[MACE-MPA-0 (machine-learned potential)] SrEuGa8 (C2/m): incompressibility = 43 GPa
[r2SCAN] AlGa4N2As3 (R3m), (0001) biaxial strain, ε = +1%: (0001) out-of-plane strain = -0.481 %
[r2SCAN] hexagonal-diamond germanium (P63/mmc) (remark: doubtful: the gap is so narrow that the bands may be crossed or inverted): calculated bandgap energy = 0.10 eV
[PBEsol] Ni2RhCr (F222) (remark: doubtful: it relaxed to a cell whose proportions differ from the given one's by over 8%): magnetization M = 0.00 μ_B/atom